Simulation summary

monoclinic Zn2SnO2 (P2/m) by r²SCAN+rVV10 -> crystal density 6.21 g/cm3, decomposition energy ΔEd (compound minus competing phases) 116 meV per atom, crystal binding energy relative to isolated atoms 3.72 eV atom⁻¹, D(EF) 0.11 per eV per atom
triclinic Co4(HPO2Cl)(H2PO2)3Cl4·4H2O (P1) by r²SCAN+U+rVV10 -> average volume per atom 12 Å³/atom
cubic tin monosulfide (P213) by r²SCAN+rVV10 -> bulk modulus B 27 GPa; vs lab value: SnS (alpha): bulk modulus 36.6 GPa
hexagonal HgHf2Zr2N3(10-12) (P63/mmc) by r2SCAN -> surface energy γ 1.9 J m⁻²
Zr3N4 (Fd-3m) by r2SCAN -> crystal density 5.73 g/cm3, decomposition energy ΔEd (compound minus competing phases) 43 meV per atom, crystal binding energy relative to isolated atoms 6.93 eV atom⁻¹; vs lab value: Zr3N4 (phase not stated): density 5.9 g/cm³
orthorhombic copper aluminum ditelluride (Pna21) by r2SCAN -> average volume per atom 27 Å³/atom
BiPd2RhTe2 (Pnma), (001) surface by PBEsol -> surface energy γ 0.7 J m⁻²
cubic ScNi2(110) (Fd-3m), no spin by r2SCAN -> surface energy γ 2.1 J m⁻²
rhombohedral Zr4Rh2B11(0001) (R-3m) by r2SCAN -> surface energy γ 2.1 J m⁻²
orthorhombic Li2WReN4(100) (Pmma) by r2SCAN -> work function φ 2.9 eV
orthorhombic Cs2CdTe2 (Ibam) by r²SCAN+rVV10 -> elastic shear modulus 5 GPa, elastic modulus 13 GPa
trigonal ordered CaMg1.5Cd0.5P2 (P-3m1) by HSE06 -> calculated minimum direct band gap 1.83 eV, calculated Eg (with SOC) 1.83 eV
monoclinic sodium silicide (C2/c) by the study of doping limits (r²SCAN, against HSE06's band edges) -> depth of the n-type pinning level below the bottom of the conduction band -0.19 eV
Sr14Ni7O27 (Immm) by r²SCAN+U -> elastic shear modulus 62 GPa, elastic modulus 158 GPa
Sn2SeI2 (R-3m), interstitial H by r²SCAN+rVV10, against HSE06's band edges -> EC − ED 0.77 eV, acceptor energy level EA measured from the top of the valence band 0.31 eV, deepest defect level measured from the nearest band edge 0.31 eV, ΔE_form(H_i, q = +1) at the VBM 1.39 eV
orthorhombic KY2CuSe4(001) (Cmcm) by r²SCAN+rVV10 -> surface energy γ 0.6 J m⁻²